Simulation summary

FeNi3B4 (space group Cm) was studied in PW91, where its density of states within about 0.2 eV of the Fermi energy equals 0.372 states/eV per atom, its spin polarization near the Fermi level equals 22.10 % and its maximum site-projected spin moment equals 0.489 Bohr magnetons. Within r2SCAN, ordered Ba0.5Sr0.5ZrO3 (space group Cmcm) (+1.6% (001) biaxial strain, out-of-plane dimension fixed) is found to have a m_e* of 0.61 m_0. Within r2SCAN, In2SbAlN4 (space group I-4) is found to have a ΔH_f of -0.1 eV/atom. Within HSE06@PBE, SnO2 (space group C222_1) is found to have a calculated E_gap of 3.9 eV. In the lab, SnO2 (P42/mnm) shows a band gap of 3.6 eV (bulk).